DFT (r2SCAN) run on Hf3V3N [Fd-3m] finished: net spin moment (with spin-orbit coupling) = 0.28 μB per formula unit
DFT (r2SCAN) run on Ni3VTe2S2 [Cmm2, #35] finished: volume = 20.3 Å³ per atom
DFT (r2SCAN) run on FrAuSn2 [Cmcm, #63] finished: width of hyperbolic range = 0.35 eV, mean interband ε2 from 800 to 2500 nm = 13
r²SCAN+rVV10 run on Gd2O2IBr [P4mm] finished: volume = 22.3 Å³ per atom
DFT (r2SCAN) run on HfNbAu [P4/nmm, #129] finished: mean Bader charge (Hf) = 1.28 e, mean Bader charge (Nb) = -0.22 e, mean Bader charge (Au) = -1.06 e
DFT (r2SCAN) run on Y2Mo2Ge2C [C2/m, #12] finished: reflectance (450 nm) = 47 %, reflectance (550 nm) = 49 %, reflectance (633 nm) = 48 %, reflectance (650 nm) = 47 %
DFT (r2SCAN) run on La2PtCuGe2 [P-6m2, #187] finished: interband ε2 (0.5 eV) = 37, interband ε2 (0.75 eV) = 41, interband ε2 (1 eV) = 43, interband ε2 (1.25 eV) = 29, interband ε2 (1.5 eV) = 18, interband ε2 (2 eV) = 9.0
DFT (r2SCAN) run on ordered Sc2Ge0.5Si0.5C [P-6m2, #187] finished: mean Bader basin volume (Sc) = 10.4 Å³, mean Bader basin volume (Ge) = 28.2 Å³, mean Bader basin volume (Si) = 27.9 Å³, mean Bader basin volume (C) = 17.2 Å³
r²SCAN+rVV10 run on Cs2AgAuCl6 [Fm-3m, #225] finished: states at Fermi level with spin-orbit coupling = 0.24 per eV per atom
r²SCAN+U run on PbFe(BO3)2 [R-3, #148] finished: interband ε2 (3 eV) = 2.9, interband ε2 (5 eV) = 2.4
DFT (r2SCAN) run on LuAlO3 [P6_3/mmc, #194] finished: gap slope with pressure = 28.9 meV/GPa, theoretical gap slope with log volume = -5.76 eV, theoretical least direct gap slope with log volume = -5.72 eV, hydrostatic bulk modulus = 199 GPa
r²SCAN+rVV10 run on Sr4PBr5 [C2/m] finished: electron effective mass = 0.53 electron masses
DFT (r2SCAN) run on TaRuIrPt [Pmmm], 99Ru Mössbauer spectrum finished: isomer shift against Ru metal (Ru) = -0.20 mm/s, quadrupole coupling (Ru) = -0.17 mm/s, field gradient Vzz (Ru) = -2.23 ×10²¹ V/m², field gradient's asymmetry (Ru) = 0.92
r²SCAN+U run on ZnMnF4 [Pnc2, #30] finished: electron density of states mass = 0.49 m_e, effective density of conduction states at 300 K = 8.6e+18 per cm³, distance to the next conduction band of its spin = 2.48 eV, hole mass = 14 m_e, hole density of states mass = 16 m_e, effective density of valence states at 300 K = 1.6e+21 per cm³
DFT (r2SCAN) run on Sr3CuAg2 [Pnma, #62] finished: states at the Fermi level = 0.49 per eV per atom
DFT (r2SCAN) run on UIrGa5 [P4/mmm] finished: unscreened plasma energy of free electrons = 1.57 eV, least unscreened plasma energy over polarisations = 1.06 eV, lowest plasmon = 14.80 eV, sunlight absorbed by an opaque piece = 45 %, daylight through a 10 nm film = 24 %, width of hyperbolic range = 0.00 eV
r²SCAN+rVV10 run on Rb2BiPuTe4 [P2/m, #10] finished: nearest neighbours (Pu–Te) = 3.16 Å, nearest neighbours (Bi–Te) = 3.17 Å, nearest neighbours (Rb–Te) = 3.63 Å
DFT (r2SCAN) run on Zr3Rh4Ge2Si2 [Immm, #71] finished: volume = 16.0 Å³ per atom
DFT (r2SCAN) run on Zr6C4Sb [Cmcm] finished: reflectance (450 nm) = 44 %, reflectance (550 nm) = 45 %, reflectance (633 nm) = 43 %, reflectance (650 nm) = 43 %
DFT (r2SCAN) run on EuPd2In7 [I4/mmm, #139] finished: resistivity times mean free path along worst axis = 25.7 ×10⁻¹⁶ Ω m²
DFT (r2SCAN) run on Ho4Zr3O12 [P-1, #2] finished: electron effective mass = 1.80 electron masses
DFT (r2SCAN) run on Ca2Ru2Si2C [C2/m, #12] finished: mean Bader charge (Ca) = 1.40 e, mean Bader charge (Ru) = -0.70 e, mean Bader charge (Si) = -0.18 e, mean Bader charge (C) = -1.05 e
DFT (r2SCAN) run on Ba2CePaO6 [Fm-3m, #225] finished: mean Bader basin volume (Ba) = 26.3 Å³, mean Bader basin volume (Ce) = 16.9 Å³, mean Bader basin volume (Pa) = 15.2 Å³, mean Bader basin volume (O) = 16.1 Å³
r²SCAN+rVV10 run on Rb3Y2ThS6 [C2/m, #12] finished: electrons per atom (filled shells, Rb 4p) = 6.0, band centre from the Fermi level (filled shells, Rb 4p) = -12.93 eV, electrons per atom (filled shells, Y 4d) = 1.8, electrons per atom (filled shells, Th 6d) = 2.4, electrons per atom (filled shells, Th 5f) = 0.6, band centre from the Fermi level (filled shells, Th 5f) = -3.84 eV
r²SCAN+rVV10 run on SrZrTe4 [Cmcm, #63] finished: permittivity at 633 nm (ε1) = 6.2, permittivity at 633 nm (ε2) = 8.7
DFT (r2SCAN) run on ScZr6N8 [Fm-3m] finished: states at the Fermi level per eV per atom of its element (Sc 3d) = 0.042, states at the Fermi level per eV per atom of its element (Zr 4d) = 0.28, states at the Fermi level per eV per atom of its element (N 2p) = 0.071
r²SCAN+rVV10 run on SrGa2Sb2 [R-3m, #166] finished: interband onset = 0.42 eV, sunlight absorbed by an opaque piece = 58 %, daylight through a 10 nm film = 26 %, width of hyperbolic range = 0.00 eV, mean interband ε2 from 800 to 2500 nm = 2.6
r²SCAN+rVV10 shifted to the HSE06 gap run on LiHgNpCl6 [P312, #149] finished: refractive index at long wavelengths = 2.03, electronic permittivity = 4.11, refractive index at 589 nm = 2.61, birefringence at long wavelengths = 0.035, birefringence at 589 nm = 0.162, onset of direct absorption at 1 per μm = 1.88 eV
DFT (r2SCAN) run on Y3ScIn12 [P4/mmm] finished: mean Bader basin volume (Y) = 17.2 Å³, mean Bader basin volume (Sc) = 13.4 Å³, mean Bader basin volume (In) = 26.7 Å³
DFT (r2SCAN) run on Y2Rh2In [Immm, #71] (remark: metallic, and in good metals electrons carry most of the heat) finished: electronic thermal conductivity by Wiedemann Franz at 300 K = 20 W/(m K), bulk over shear modulus = 3.22, longitudinal sound speed = 4.45 km/s, transverse sound speed = 2.08 km/s, mean sound speed = 2.35 km/s, Debye temperature = 252 K, minimum lattice thermal conductivity = 0.62 W/(m K)
DFT (r2SCAN) run on PtAu [R-3m] finished: elastic constant (C11) = 314 GPa, elastic constant (C12) = 167 GPa, elastic constant (C13) = 165 GPa, elastic constant (C33) = 272 GPa, elastic constant (C44) = 27.4 GPa, elastic constant (C14) = -9.9 GPa
DFT (r2SCAN) run on Ba4Cu3In [Pmm2, #25] finished: electrons per atom (filled shells, Ba 5p) = 6.0, band centre from the Fermi level (filled shells, Ba 5p) = -14.30 eV, electrons per atom (filled shells, Cu 3d) = 9.9, band centre from the Fermi level (filled shells, Cu 3d) = -2.73 eV, electrons per atom (filled shells, In 5s) = 1.6, band centre from the Fermi level (filled shells, In 5s) = -5.18 eV